Calculated properties

Task: estimate the PET-OMat-S (machine-learned potential) result for Zr2BC [R-3m, rhombohedral].
Answer: lowest optical phonon at the zone centre (negative if imaginary) 178.0 cm⁻¹

Q: What does SevenNet-l3i5 (machine-learned potential) give for ordered AlP0.5As0.5 [R3m, rhombohedral]?
A: The lowest optical phonon at the zone centre (negative if imaginary) is 90.14 cm⁻¹.

Task: estimate the PBEsol result for In2AlPSb2 [P3m1, trigonal].
Answer: lowest optical phonon at the zone centre (negative if imaginary) 26.94 cm⁻¹

Task: estimate the PET-OMat-S+D3(BJ) (machine-learned potential) result for ordered Mg0.2Cd0.4Zn0.4Te [R3m, rhombohedral].
Answer: lowest optical phonon at the zone centre (negative if imaginary) 19.99 cm⁻¹

Q: What does PBE give for TaSiC2 [P63mc, hexagonal]?
A: The lowest optical phonon at the zone centre (negative if imaginary) is 56.37 cm⁻¹.

Task: estimate the Stillinger-Weber (force field) result for ordered CdS0.6Te0.4 [I-4m2, tetragonal].
Answer: lowest optical phonon at the zone centre (negative if imaginary) 51.11 cm⁻¹

Task: estimate the MEAM (force field) result for FeCoNi2 [P4mm].
Answer: lowest optical phonon at the zone centre (negative if imaginary) 116.5 cm⁻¹

Task: estimate the PBEsol result for Bi4PO4Cl [C2/m, monoclinic].
Answer: lowest optical phonon at the zone centre (negative if imaginary) 25.42 cm⁻¹